Simulation summary

| Crystal | Case | Functional | Remark | Solution energy (taking up rock-salt SrO and giving off monoclinic HfO2) [eV per Sr] |
|---|---|---|---|---|
| a free-standing (001) film of 6 cation layers cut from monoclinic (P21/c) Hf0.5Zr0.5O2 | Hf and Zr in alternate planes, 2×1 cell, bare, doped with 1 Sr for Hf and 1 O vacancy per 53 Å² cell, dopants in the middle layers | r2SCAN+rVV10 | not checked against measurements | 1.112 |